bixbyite indium(III) oxide, O-site Te (Te$_{\mathrm{O}}$), net spin 0 μB at charge +2 and 1 μB at charge +1 by DFT-HSE06 (remark: one charge is never the lowest (negative U); the host also self-traps holes; from an extrapolated curve; such barriers missed their lab check, and real ones can be far lower) => Marcus capture barrier (hole capture at charge +1) 0.31 eV
hydroxylated α-quartz SiO$_{2}$(0001) (9.7 geminal silanols/nm²), etch step (*O)SiF3 + F2(g) → *OF + SiF4(g) (F2 breaking the last Si-O back bond; once the site has reacted with 1 HF), 1.44 nm² cell by HSE06-D3(BJ)//r2SCAN+rVV10 (remark: not checked against measurements) => reaction energy (from the separated reactants to the separated products) -0.79 eV
amorphous In-Ga-Zn oxide (In:Ga:Zn = 3:1:1), O atom (neighbours Zn at 2.06 Å (which has 4 O), In at 2.14 Å (6 O), In at 2.20 Å (5 O), In at 2.22 Å (5 O); 2.68 Å from the defect) at an O vacancy (charge +2; the missing O was bonded to 2 In and 2 Zn; nearest metals Zn at 2.2 Å, In at 2.5 Å, Zn at 2.6 Å, In at 2.7 Å and Zn at 3.6 Å) by r2SCAN with half a core hole (remark: such values missed their lab check; a learned potential made the glass) => shift of the onset of the O K-edge absorption (relative to the same atom without the defect) -0.36 eV, shift of the centroid of the O K-edge absorption (relative to the same atom without the defect) -0.24 eV
t-ZrO$_{2}$ (101) slab in vacuum (P42/nmc, 6 cation layers), indexed on a 3.6 × 3.6 × 5.2 Å cell, with 2 H2O taken up on each face, doped with 2 Y for Zr and 1 O vacancy per 45 Å² cell, dopants in the second cation layer by one-shot HSE06 on r2SCAN+rVV10 orbitals and geometries (remark: not checked against measurements; includes a lasting rearrangement of the host) => solution energy (taking up bixbyite Y2O3 and giving off monoclinic ZrO2) -0.319 eV per Y
borophosphosilicate glass with a 3:2:14 molar ratio of boron to phosphorus to silicon (model composition Si$_{28}$B$_{6}$P$_{4}$O$_{75}$), reaction P=O + HCl → P(Cl)-OH of one molecule with one P=O bond, mean over 2 typical bonds by r2SCAN+rVV10 (remark: barely checked against measurements; the glass is a bond-switching model; probably about 0.2 eV too low, to judge by coupled cluster on molecules; many such bonds gave no path; the molecule may have easier ways to react; at some sites it includes a lasting rearrangement of the glass) => transition-state energy (relative to the free gas and the empty glass) 0.85 eV
a single Al adatom on monolayer 1T-HfS2 by transition-state theory on rev-vdW-DF2 with r2SCAN+rVV10's prefactor (remark: the same calculation in r2SCAN+rVV10 missed its lab check on barriers; only a scale, as the barrier is under 3 kT) => rate per path of hopping in the easiest direction (400 °C) 2.6e+11 s⁻¹
antipolar orthorhombic (Pbca) Hf0.5Zr0.5O2 with Sc on 12.5% of the cation sites and compensating vacancies on 3.12% of the O sites, clamped to the polar phase's (111) plane at +2% biaxial strain, in its own lowest orientation, one quasi-random Hf14Zr14Sc4O62 cell by DFT-PBEsol (remark: not checked against measurements; the polar phase is strongly distorted) => energy relative to the polar Pca21 film -5.1 meV per formula unit
Pt on Si's site with added H near the interface of Si3N4 on Si(001), 3.9 Å into the Si from interface 1 by DFT-HSE06 (remark: one site in one model) => net spin moment (charge state +1) 0.00 μB
cubic yttria, complex of O-site F and Y-site Hf (F$_{\mathrm{O}}$–Hf$_{\mathrm{Y}}$), in its lowest form at each charge by DFT-HSE06 (remark: the pair may not be bound; its two charges lie on unlike sites or axes; not checked against measurements) => transition level above the valence band top at a hydrostatic volume change of -1.5% (+2/0) 4.680 eV, transition level above the valence band top at a hydrostatic volume change of +1.5% (+2/0) 4.647 eV, transition level above the valence band top at -2% biaxial strain in the (001) plane in the most favourable orientation (+2/0) 4.663 eV, transition level above the valence band top at +2% biaxial strain in the (001) plane in the most favourable orientation (+2/0) 4.583 eV, transition level above the valence band top at -1% strain under uniaxial stress along [110] in the most favourable orientation (+2/0) 4.653 eV, transition level above the valence band top at +1% strain under uniaxial stress along [110] in the most favourable orientation (+2/0) 4.649 eV
2H-MoTe$_{2}$:Nb (P63/mmc, [Nb] = 5.4×10²⁰ cm⁻³, 4.17% of Mo sites), bulk layered crystal, periodic array of neutral dopants, at the undoped r2SCAN+rVV10 lattice, no spin-orbit coupling by r2SCAN on r2SCAN+rVV10 geometries (remark: the same calculation in HSE06 missed its lab check; the sampled k-points may miss some valleys) => optical effective mass (undoped host with as many holes in jellium) 1.25 m_e, unscreened plasma energy (undoped host with as many holes in jellium) 0.772 eV
reaction AlH(CH3)2* → AlH(CH3)* + CH3* on Al-terminated γ-TiAl(110) precovered with 3.7 CH3CH(CH3)O per nm², 1.37 nm² cell by rev-vdW-DF2 (remark: this method missed its lab check on clean surfaces' barriers; the layer rearranges into a higher form than its reference, and a lower one may exist; the search may have missed a lower arrangement of the layer; the barrier may be far too high, as the top wasn't joined to the reactant; no saddle, as the path falls straight to the products; further bonds break past the saddle) => energy of the proposed path's top above the separately adsorbed products 1.44 eV
the reaction CH3CH2OH* → CH2CH2OH* + H* on Mo(110) precovered with 1.8 CH2CHCHCH2 per nm², 1.12 nm² cell by harmonic transition-state theory on r2SCAN+rVV10//rev-vdW-DF2 (remark: the same calculation in rev-vdW-DF2 missed its lab check on clean surfaces' barriers; the layer has a lower arrangement that the search missed) => log10 of the forward rate constant in s⁻¹ (200 °C) 5.7, log10 of the forward rate constant in s⁻¹ (300 °C) 6.9, log10 of the forward rate constant in s⁻¹ (400 °C) 7.8, log10 of the backward rate constant in s⁻¹ (300 °C, per site at unit coverages) -0.1
rhombohedral perovskite LAO, O-site N (N$_{\mathrm{O}}$), net spin 0 μB at charge +3 and 1 μB at charge +2, in a metastable form at charge +3 by DFT-HSE06 (remark: a lower electronic state was found; one charge is never the lowest (negative U); one vibration describes it poorly; from an extrapolated curve; such values missed their lab check) => Huang Rhys factor (charge +2, from the geometry of charge +3) 160
bare, unpassivated (111) Cu$_{2}$O, C atom (in C3H7Cl2Si; bonded to 2 H, C and Si) of reacted Si(nPr)Cl3 (split into C3H7Cl2Si (on Cu and O) and Cl (on Cu)), coverage 0.81 per nm² by PBEsol ΔSCF on r2SCAN+rVV10 geometries (remark: its lab check passed, but had no case like this; another termination may be more stable; the surface is metastable, as it has a lower form; includes a rearrangement of the slab; other products may be lower) => core-level C 1s binding energy (from the vacuum level of the adsorbate-free surface, calibrated to one measured line) 290.07 eV
Si dangling bond with one back bond each to Ge, O and Si near the SiO$_{2}$/Si$_{0.5}$Ge$_{0.5}$(001) interface (Si$_{0.5}$Ge$_{0.5}$ strained to Si), 0.7 Å into the Si0.5Ge0.5 from interface 2, total charge 0, reaction: Si-H → bare Si + H on a nearby anion by RPBE (remark: one path at one site in one model; the same calculation in HSE06 missed its lab check) => forward barrier 2.97 eV, reverse barrier 0.55 eV, reaction energy (final less initial state) 2.41 eV
short-circuited WN/wz-ZnO/WN heterostructure (W-terminated electrodes, all layers (0001)-oriented), 8 cation planes thick, NiAs-type WN strained to fit the film, single domain by r2SCAN+rVV10 (remark: this method missed its lab check; an interface reacted; carriers spilled into the film in r2SCAN+rVV10, so barriers and fields reflect a pinned band edge, not the interface; includes any change in the interface's bonding) => change in the electron barrier on polarization switching (pointing away from the electrode minus toward it) 1.56 eV, effective screening length 0.089 Å
O-transfer step from adsorbed N$_{2}$O to the Pt(111) surface, N$_{2}$O* → N$_{2}$* + O* by RPBE//rev-vdW-DF2 (remark: the reactant is unbound in this method, so this means little) => activation barrier from the adsorbed reactant 0.75 eV
(110)-oriented MgF$_{2}$ surface, ligand transfer F* + SOCl2 → Cl* + SOFCl, which hands Cl to a top Mg atom (originally bonded to 5 F), 1.58 nm² cell by r2SCAN+rVV10 (remark: not checked against measurements; the product has a lower form) => reaction energy (from the separated reactants to the separated products) 1.13 eV, desorption energy of the gaseous product 1.18 eV
monolayer puckered GeS (free-standing) containing Al_Ge by DFT-HSE06 (remark: such sites, shapes and spins missed their lab check) => net spin moment (charge +1) 0.0 μB, distance from the Al atom to its nearest neighbour, S (charge +1) 2.26 Å, Bader charge of the Al atom (charge +1) 2.32 e, net spin moment (charge 0) 1 μB, distance from the Al atom to its nearest neighbour, S (charge 0) 2.22 Å, Bader charge of the Al atom (charge 0) 2.32 e
monoclinic (P21/c) Hf0.5Zr0.5O2 with Y on 6.25% of the cation sites and Ta on 6.25% of the cation sites, clamped to the polar phase's (001) plane at +2% biaxial strain, in its own lowest orientation, one quasi-random Hf14Zr14Y2Ta2O64 cell by HSE06 on r2SCAN+rVV10 geometries (remark: not checked against measurements) => highest filled level relative to the polar Pca21 film's (aligned at the anions) 0.07 eV, lowest empty level relative to the polar Pca21 film's (aligned at the anions) -0.12 eV
amorphous In-Ga-Zn oxide (In:Ga:Zn = 4:1:1), O atom (bonded to 4 In at 2.02 to 2.52 Å), defect-free, quenched sample 6 by HSE06 on r2SCAN geometries (remark: such values missed their lab check; a learned potential made the glass; the sign means little, as η is near 1) => quadrupole coupling C_Q of ¹⁷O 3.07 MHz
amorphous multicomponent oxide with In, Ga and Zn cations in a mole ratio of 1:3:2, Zn atom (bonded to 4 O; 3.75 Å from the defect) at an O vacancy holding one H (charge +1; as H on metal; the missing O was bonded to 2 In and 1 Ga; nearest metals In at 1.9 Å, In at 2.1 Å, Ga at 2.8 Å, Zn at 3.3 Å and Ga at 3.4 Å) by HSE06 on r2SCAN geometries (remark: such values missed their lab check; a learned potential made the glass) => quadrupole coupling C_Q of ⁶⁷Zn 29.0 MHz
In-Zn-O in the amorphous phase (In:Zn at. ratio 2:1), 10 O atoms (those within 4 Å of the defect) at an O vacancy (charge +2; the missing O was bonded to 4 In and 1 Zn; nearest metals Zn at 2.3 Å, In at 2.4 Å, In at 2.4 Å, In at 2.5 Å and In at 2.8 Å) by DFT-r2SCAN (remark: not checked against measurements; a learned potential made the glass; includes a lasting rearrangement of the glass; without the cell's charged background, about 0.2 eV higher per unit of positive charge) => mean initial-state O 1s binding-energy shift (relative to the same atoms without the defect) 0.05 eV
initial complex of VOCl$_{3}$ with AlI$_{3}$ on the gas-phase ligand-exchange pathway to VOCl$_{2}$I + AlClI$_{2}$, singlet by ωB97X-D3(BJ) => V-Cl distance (bond that the reaction breaks) 2.08 Å, V-Cl Mayer bond order (bond that the reaction breaks) 1.26, Al-I distance (bond that the reaction breaks) 2.47 Å, Al-I Mayer bond order (bond that the reaction breaks) 1.13, V-I distance (bond that the reaction forms) 3.98 Å, V-I Mayer bond order (bond that the reaction forms) 0.07
Ce-substituted Pca2₁ ZrO$_{2}$, 12.5% of cation sites, (111) film at -2% biaxial strain, one quasi-random Zr28Ce4O64 cell, uniform polarization reversal through the tetragonal structure by DFT (LDA) (remark: the same calculation in r2SCAN+rVV10 missed its lab check; real films switch at far lower fields) => intrinsic coercive field from the path's steepest slope (forward) 11.2 MV/cm, intrinsic coercive field from the path's steepest slope (backward) 8.6 MV/cm
hydroxylated α-Al$_{2}$O$_{3}$(0001) surface with 15.3 bridging OH groups per nm², surface O atom (bonded to H and 2 Al, and to Zr of the adsorbate; donating 2 H bonds to O; level with the adsorbate-free surface's top heavy atom; one of 3 alike) beside intact adsorbed Zr(OMe)4, coverage 0.73 per nm² by PBEsol ΔSCF on r2SCAN+rVV10 geometries (remark: its lab check passed, but had no case like this) => core-level O 1s binding energy (from the vacuum level of the adsorbate-free surface, calibrated to one measured line) 535.74 eV, core-level O 1s binding-energy shift (relative to the substrate's own line) 1.40 eV
a shorted capacitor of wurtzite Ga0.67Sc0.33N (0001) between B-ended ZrB2(0001) electrodes, 8 cation planes thick, ordered alloy with zigzag chains of the rarer cation, AlB2-type ZrB2 strained to fit the film, abrupt single-domain model, at the interface that the polarization points away from by r2SCAN+rVV10 (remark: not checked against measurements) => areal density of contacts from the film's Sc to the electrode's Zr 3.5 per nm², shortest length of contacts from the film's Sc to the electrode's Zr 3.61 Å, mean length of contacts from the film's Sc to the electrode's Zr 3.61 Å
scandium grain-boundary diffusion along the CSL Σ5 (310)[001] symmetric tilt boundary in face-centred cubic rhodium by DFT-r2SCAN (remark: this method missed its lab check; may depend on the cell's width) => migration barrier of the Sc interstitial or interstitialcy (along [001]) 1.22 eV, migration barrier of the Sc interstitial or interstitialcy (along [1-30]) 1.47 eV
Mg3 cluster on Ta(110), lowest form found, unreacted with the surface by DFT-PBEsol (remark: the same calculation in r2SCAN+rVV10 missed its lab check) => binding energy per atom against isolated adatoms (positive if bound) -0.02 eV, energy to detach one atom as an isolated adatom -0.04 eV, energy per atom relative to the bulk metal -0.41 eV, binding energy per atom against free atoms (positive if bound) 2.13 eV
loss of one H atom from adsorbed Ir(CH$_{2}$CHCH$_{2}$)$_{3}$ to the Ir(111) surface, leaving Ir(CH$_{2}$CHCH$_{2}$)$_{2}$(CH$_{2}$CCH$_{2}$)* and H*, at a NH precoverage of 3.7 per nm², 1.61 nm² cell by harmonic transition-state theory on r2SCAN+rVV10//rev-vdW-DF2 (remark: the same calculation in rev-vdW-DF2 missed its lab check on clean surfaces' barriers; the layer rearranges into a lower form than its reference; counts from the reactant's rearranged layer; the top may be too high, as its layer is in a higher form than the reactant's; the search may have missed a lower arrangement of the layer; the barrier may be too low, as DFT didn't follow the whole path; may be too fast, as any rise to the separated fragments isn't counted) => log10 of the forward rate constant in s⁻¹ (200 °C) 10.6, log10 of the forward rate constant in s⁻¹ (300 °C) 10.9, log10 of the forward rate constant in s⁻¹ (400 °C) 11.1
molybdenum monocarbide (MoC) [P$\bar{6}$m2, no. 187], (10$\bar{1}$0) cleavage, WC-type structure, cut between atomic planes 1.68 Å apart, with C outermost on one side and Mo on the other by RPBE on rescaled r2SCAN geometries (remark: not checked against measurements) => relaxed work of separation (both faces together, in the 1×1 cell) 5.62 J/m², rigid work of separation (both faces together, unrelaxed) 6.69 J/m², peak traction (in rigid separation, estimated at r2SCAN's peak opening) 53.1 GPa
4H-silicon carbide, complex of Si-site Ti and the O interstitial (Ti$_{\mathrm{Si}}$–O$_{\mathrm{i}}$), in its lowest form at each charge by DFT-HSE06 (remark: not checked against measurements) => relaxation volume (charge -2, Fermi level at the valence band top) 14.8 Å³, relaxation volume (charge -2, Fermi level at the conduction band bottom) 14.1 Å³, slope of the formation energy with tensile biaxial strain in the (001) plane (charge -2, Fermi level at the valence band top) -331 meV/%, slope of the formation energy with tensile strain under uniaxial stress along [100] (charge -2, Fermi level at the valence band top, minimum over orientations) -135 meV/%, slope of the formation energy with tensile strain under uniaxial stress along [100] (charge -2, Fermi level at the valence band top, maximum over orientations) -123 meV/%